Computed values

At the LAK level, cubic Laves phase SrPd2 shows a density of states within about 0.2 eV of the Fermi level of 0.335 states/eV per atom.

At the DFT (LDA) level, In4Sb3P (P-43m) shows a volume of 31 Å³ per atom.

According to SevenNet-0 (machine-learned potential), HgGeO3 (C2/m) (remark: doubtful: it relaxed to a cell whose proportions differ from the given one's by over 8%) has a bulk modulus of 100 GPa.

According to DFT-PBE, ordered Mg0.5Zn0.5O (R-3m) ((0001) biaxial strain, ε_∥ = +2.25%, ε_⊥ = 0) has a hole mass (harmonic mean over directions) of 1.215 m_e, an energy relative to the unstrained cell of 11.04 meV/atom and a mean in-plane stress, positive in tension of 7.893 GPa.